Computed values

- orthorhombic PbInClI2 (space group Cmcm), two-dimensional (2D) nanosheet, layer count 3: HSE computed smallest direct gap 2.986 eV
- monoclinic Al4ScN5 (space group Cm), neutral scandium on the aluminum site (ScAl) (site 3 of 4), 50-atom supercell, referenced to the pure elements: r²SCAN formation energy -0.05 eV
- orthorhombic Ti5Ge (space group Cmmm), (010) face, 19.1-Å-thick slab: WC (remark: doubtful: it includes the strain energy of another functional's geometry) surface energy 2.11 J/m2
- tetragonal double perovskite strontium zinc tungstate, (100) face, 5.5-Å-thick slab: r2SCAN+D3(BJ)-ATM ionization energy 5.14 eV